Formula	Theory	Smallest cross-interface atomic separation [Å]	Interface dipole [eV]
Fm-3m ScAs(100) on Pnma Sb2S3(100)	r²SCAN+rVV10	2.64	-0.07